{"compound": "an isolated pair of neutral In and Pt atoms", "system": "lowest electronic state found, spin-unrestricted", "method": "scalar-relativistic LDA", "remark": "unlike r2SCAN's", "twice the total spin projection (2S_z) at 0.5 Å": 3}
{"compound": "an isolated pair of neutral Sn and I atoms", "system": "lowest electronic state found, spin-unrestricted", "method": "scalar-relativistic r2SCAN", "remark": "spin-contaminated, so the true ground state's may differ", "twice the total spin projection (2S_z) at 0.6 Å": 1}
{"compound": "Cu + W system (two neutral atoms in free space)", "system": "lowest electronic state found, unrestricted calculation", "method": "scalar-relativistic MP2", "remark": "less sure, as one determinant describes the pair poorly; unlike r2SCAN's", "twice the total spin projection (2S_z) at 1 Å": 5}
{"compound": "F + Ge system (two neutral atoms in free space)", "system": "lowest electronic state found, unrestricted calculation", "method": "scalar-relativistic r2SCAN", "twice the total spin projection (2S_z) at 1 Å": 1, "twice the total spin projection (2S_z) at 1.1 Å": 1, "twice the total spin projection (2S_z) at 1.2 Å": 1, "twice the total spin projection (2S_z) at 1.3 Å": 1, "twice the total spin projection (2S_z) at 1.4 Å": 1, "twice the total spin projection (2S_z) at 1.5 Å": 1}
{"compound": "Cu + Ag system (two neutral atoms in free space)", "system": "lowest electronic state found, unrestricted calculation", "method": "scalar-relativistic r2SCAN", "remark": "spin-contaminated, so the true ground state's may differ", "twice the total spin projection (2S_z) at 0.3 Å": 0.00}
{"compound": "Kr + Hg system (two neutral atoms in free space)", "system": "lowest electronic state found, unrestricted calculation", "method": "scalar-relativistic r2SCAN", "twice the total spin projection (2S_z) at 2.6 Å": 0.00, "twice the total spin projection (2S_z) at 2.8 Å": 0.00, "twice the total spin projection (2S_z) at 3 Å": 0.00, "twice the total spin projection (2S_z) at 3.25 Å": 0.00, "twice the total spin projection (2S_z) at 3.5 Å": 0.00}
{"compound": "an isolated pair of neutral Cl and Tc atoms", "system": "lowest electronic state found, spin-unrestricted", "method": "scalar-relativistic LDA", "remark": "unlike r2SCAN's", "twice the total spin projection (2S_z) at 1.3 Å": 0.00, "twice the total spin projection (2S_z) at 1.4 Å": 0.00, "twice the total spin projection (2S_z) at 1.5 Å": 2}
{"compound": "Ge + Ir system (two neutral atoms in free space)", "system": "lowest electronic state found, unrestricted calculation", "method": "scalar-relativistic Hartree-Fock", "remark": "unlike r2SCAN's", "twice the total spin projection (2S_z) at 0.9 Å": 3, "twice the total spin projection (2S_z) at 1 Å": 3}
{"compound": "an isolated pair of neutral Ti atoms", "system": "lowest electronic state found, spin-unrestricted", "method": "scalar-relativistic r2SCAN", "remark": "spin-contaminated, so the true ground state's may differ", "twice the total spin projection (2S_z) at 1 Å": 0.00, "twice the total spin projection (2S_z) at 1.1 Å": 0.00, "twice the total spin projection (2S_z) at 1.2 Å": 0.00, "twice the total spin projection (2S_z) at 1.3 Å": 0.00, "twice the total spin projection (2S_z) at 1.4 Å": 0.00, "twice the total spin projection (2S_z) at 1.5 Å": 0.00}
{"compound": "H + Ru system (two neutral atoms in free space)", "system": "lowest electronic state found, unrestricted calculation", "method": "scalar-relativistic PBE0", "remark": "unlike r2SCAN's", "twice the total spin projection (2S_z) at 0.07 Å": 1, "twice the total spin projection (2S_z) at 0.1 Å": 1, "twice the total spin projection (2S_z) at 0.125 Å": 1, "twice the total spin projection (2S_z) at 0.15 Å": 1}
{"compound": "Sr + Bi system (two neutral atoms in free space)", "system": "lowest electronic state found, unrestricted calculation", "method": "scalar-relativistic PBE0", "remark": "unlike r2SCAN's", "twice the total spin projection (2S_z) at 0.4 Å": 5}
{"compound": "Mo + Te system (two neutral atoms in free space)", "system": "lowest electronic state found, unrestricted calculation", "method": "scalar-relativistic r2SCAN", "twice the total spin projection (2S_z) at 0.9 Å": 0.00, "twice the total spin projection (2S_z) at 1 Å": 2, "twice the total spin projection (2S_z) at 1.1 Å": 2, "twice the total spin projection (2S_z) at 1.2 Å": 0.00, "twice the total spin projection (2S_z) at 1.3 Å": 0.00, "twice the total spin projection (2S_z) at 1.4 Å": 2}
{"compound": "As + Rh system (two neutral atoms in free space)", "system": "lowest electronic state found, unrestricted calculation", "method": "scalar-relativistic Hartree-Fock", "remark": "unlike r2SCAN's", "twice the total spin projection (2S_z) at 2 Å": 4}
{"compound": "an isolated pair of neutral Al and Hf atoms", "system": "lowest electronic state found, spin-unrestricted", "method": "scalar-relativistic PBE0", "remark": "unlike r2SCAN's", "twice the total spin projection (2S_z) at 0.6 Å": 1}
{"compound": "W + Tl system (two neutral atoms in free space)", "system": "lowest electronic state found, unrestricted calculation", "method": "scalar-relativistic MP2", "remark": "unlike r2SCAN's", "twice the total spin projection (2S_z) at 1.8 Å": 1}
{"compound": "free pair of neutral tantalum atoms", "system": "lowest electronic state found, unrestricted calculation", "method": "scalar-relativistic PBE0", "remark": "unlike r2SCAN's", "twice the total spin projection (2S_z) at 0.45 Å": 4, "twice the total spin projection (2S_z) at 1.8 Å": 2, "twice the total spin projection (2S_z) at 2 Å": 2}